formula & case & theory & remark & transition level above valence band of monolayer WSe2 (+1/0) [eV] \\
\hline
O vacancy with 2 N in place of 2 O beside it near the interface of amorphous HfO2 on monolayer WSe2 & 2.0 Å into the amorphous HfO2 from interface 1 & HSE06+D3(BJ) & one site in one model; the defect moves or rebonds away from this site; a nearby site is lower; a lower state of another sort isn't counted; includes a wider rearrangement of the stack; this method missed its lab check & 0.93 \\